Calculated properties

crystal & symmetry & case & functional & remark & result \\
\hline
the reaction Ti(N(CH3)2)(NH)* → Ti(N(CH3)2)N* + H* on N/Ti-terminated TiN(100) & - & - & RPBE//rev-vdW-DF2 & the barrier may be too low, as DFT didn't follow the whole path & activation barrier from the adsorbed reactant 1.02 eV \\
HfNiSi & Pnma, #62 & after r2SCAN structural relaxation, unit cell with b < a < c & PBEsol + Boltzmann transport with a constant mean free path & not checked against measurements & transverse orbital magnetoresistance Δρ/ρ (averaged over three axes, with field times mean free path at 100 T nm) 4.0 %; transverse orbital magnetoresistance Δρ/ρ (averaged over three axes, with field times mean free path at 1000 T nm) 120 %; longitudinal orbital magnetoresistance Δρ/ρ (averaged over three axes, with field times mean free path at 100 T nm) 1.4 %; longitudinal orbital magnetoresistance Δρ/ρ (averaged over three axes, with field times mean free path at 1000 T nm) 17 % \\